Simulation summary

| formula | system | functional | remark | Bader charge of the molecule [e] | longest bond length in the molecule [Å] | largest displacement of an atom of the glass [Å] | strain energy of the glass [eV] |
|---|---|---|---|---|---|---|---|
| amorphous SiO2 of ordinary density, built by bond switching | one H2O molecule, at one cell's bottleneck, in a ring of 7 Si and 7 O atoms, centred 2.37 Å from the nearest atom of the undisturbed glass, closest contact H to O 1.72 Å, at the transition state | r2SCAN+rVV10 | the glass is a bond-switching model | -0.02 | 0.967 | 0.30 | 0.28 |
| methyl-terminated OSG (SiCOH) with Me/Si ≈ 0.67 (Si27C18O45H54 cell) | one H2O molecule, at rest in the lowest-energy site of one cell, centered 2.92 Å from the nearest atom of the pristine glass, shortest contact H–O 2.07 Å | r2SCAN+rVV10 | the glass is a bond-switching model | -0.02 | 0.970 | 1.16 | 0.09 |